DFT results

rock-salt LaN by DFT (PBEsol) -> longitudinal wave velocity of the polycrystalline aggregate 5.602 km/s, shear sound speed (polycrystalline) 3.126 km/s, elastic Debye temperature θ_D 394.6 K; vs experiment: Debye temperature 300 K (calorimetric)
Co7Ag (Fm-3m) by MACE-MPA-0 (machine-learned potential) -> lowest optical-branch frequency at the BZ center (negative for an imaginary mode) 73.03 1/cm
MgLa2SiS6 (R-3) by SevenNet-0 (machine-learned potential) -> mean atomic volume 21.3 Å³ per atom
CsZnCoH6 (P312) by SevenNet-0+D3(BJ) (machine-learned potential) -> lowest optical-branch frequency at the BZ center (negative for an imaginary mode) -66.29 1/cm